Computed values

We ran rev-vdW-DF2 on subsurface interstitial N under the Al-terminated RuAl(100) surface (the most weakly bound atom of an adsorbed layer of 9.8 N atoms/nm² (7 per cell), with the others left on the surface, most stable site 2.15 to 4.3 Å deep) and found that its wavenumber ν̃ of the lowest of three localised nitrogen vibrations in a static lattice is 451 cm-1, its N vib. freq. (fixed host, 2nd highest of 3 modes) is 478 cm-1 and its N local vibrational mode (LVM) frequency, highest of three, host frozen is 763 cm-1.